Ag₂HgSe₂SiTe₂ in C2, monoclinic by r²SCAN and r²SCAN+rVV10 → highest longitudinal-optic (LO) polar mode frequency 424 cm⁻¹
Ag₃F₇Si in Cm, monoclinic by r2SCAN meta-GGA → highest longitudinal-optic (LO) polar mode frequency 787 cm⁻¹
DyMoO4Cl in C2/m by r2SCAN meta-GGA → highest longitudinal-optic (LO) polar mode frequency 1003 cm⁻¹
AuBiNa₂ in Cmcm, orthorhombic by r²SCAN and r²SCAN+rVV10 → highest longitudinal-optic (LO) polar mode frequency 189 cm⁻¹
Ca₂O₆WY in P2₁/c, monoclinic by r²SCAN+U and HSE06 → highest longitudinal-optic (LO) polar mode frequency 740 cm⁻¹
AsS₆Sb₃ in Pmc2₁, orthorhombic by r²SCAN and r²SCAN+rVV10 → highest longitudinal-optic (LO) polar mode frequency 371 cm⁻¹
Ca(H₂PO₄)₂·H₂O in P-1, triclinic by r²SCAN and r²SCAN+rVV10 → highest longitudinal-optic (LO) polar mode frequency 3583 cm⁻¹
CsH₂NO₃S in Pnma, orthorhombic by r2SCAN meta-GGA (remark: has imaginary modes) → highest longitudinal-optic (LO) polar mode frequency 3501 cm⁻¹